Crystal; Space group; Method; Result; measured
chlorosodalite (Na4Al3Si3O12Cl); -; r²SCAN; "mass per unit volume 2.31 g cm⁻³; signed distance to the hull of all other phases (positive above) -20 meV per atom; atomization energy per atom 5.72 eV atom⁻¹"; density = 2.3 g/cm³ (sodalite, natural mineral)
LiAgTe; F-43m, no. 216; r2SCAN+rVV10; mass per unit volume 5.67 g cm⁻³; -
ErMgIn; P-62m, no. 189; r²SCAN; "mass per unit volume 6.87 g cm⁻³; signed distance to the hull of all other phases (positive above) -86 meV per atom; electronic density of states at the Fermi level N(EF) 0.13 per eV per atom"; -
Zn2SbI; I-42d, no. 122; r2SCAN+rVV10; "mass per unit volume 5.19 g cm⁻³; signed distance to the hull of all other phases (positive above) 40 meV per atom; atomization energy per atom 2.14 eV atom⁻¹"; -
Heusler LiNi2Ge; -; r²SCAN; "mass per unit volume 7.38 g cm⁻³; signed distance to the hull of all other phases (positive above) 6 meV per atom; atomization energy per atom 4.01 eV atom⁻¹; electronic density of states at the Fermi level N(EF) 0.59 per eV per atom"; -
Ga2ZrSe4; R3m, no. 160; r2SCAN+rVV10; "mass per unit volume 5.20 g cm⁻³; signed distance to the hull of all other phases (positive above) 0 meV per atom; atomization energy per atom 4.32 eV atom⁻¹"; -
Sr4PbO5; I4/m, no. 87; r²SCAN; "mass per unit volume 6.14 g cm⁻³; signed distance to the hull of all other phases (positive above) 21 meV per atom; atomization energy per atom 5.03 eV atom⁻¹"; -
PbFCl-type lanthanum oxide chloride; -; r²SCAN; "mass per unit volume 5.36 g cm⁻³; signed distance to the hull of all other phases (positive above) -206 meV per atom; atomization energy per atom 6.20 eV atom⁻¹"; density = 5.41 g/cm³
CaRh2Sn; Fm-3m, no. 225; r²SCAN; "mass per unit volume 8.67 g cm⁻³; atomization energy per atom 4.63 eV atom⁻¹; electronic density of states at the Fermi level N(EF) 0.30 per eV per atom"; -
Na7CdBC57; P1, no. 1; r²SCAN; "mass per unit volume 2.17 g cm⁻³; signed distance to the hull of all other phases (positive above) 38 meV per atom; atomization energy per atom 6.78 eV atom⁻¹; electronic density of states at the Fermi level N(EF) 0.22 per eV per atom"; -
Mg2SbN3; Cmcm, no. 63; r2SCAN+rVV10; "mass per unit volume 4.75 g cm⁻³; atomization energy per atom 3.96 eV atom⁻¹"; -
NiAs-type TiAs; P63/mmc; rev-vdW-DF2; "mass per unit volume 5.83 g cm⁻³; signed distance to the hull of all other phases (positive above) 20 meV per atom; electronic density of states at the Fermi level N(EF) 0.88 per eV per atom"; -
antifluorite dirhodium phosphide; -; r²SCAN; "mass per unit volume 9.42 g cm⁻³; signed distance to the hull of all other phases (positive above) -214 meV per atom; atomization energy per atom 5.60 eV atom⁻¹; electronic density of states at the Fermi level N(EF) 0.30 per eV per atom"; density = 9.13 g/cm³ (cubic)
CsRbAu2Cd; Imm2; PBE; "mass per unit volume 7.08 g cm⁻³; signed distance to the hull of all other phases (positive above) 20 meV per atom; atomization energy per atom 1.90 eV atom⁻¹; electronic density of states at the Fermi level N(EF) 0.43 per eV per atom"; -
Li2CaHfF8; I-4, no. 82; r²SCAN; "mass per unit volume 4.69 g cm⁻³; signed distance to the hull of all other phases (positive above) -14 meV per atom; atomization energy per atom 5.41 eV atom⁻¹"; -
Ti2TaO; R-3m, no. 166; r²SCAN; "mass per unit volume 8.82 g cm⁻³; signed distance to the hull of all other phases (positive above) 48 meV per atom; electronic density of states at the Fermi level N(EF) 0.64 per eV per atom"; -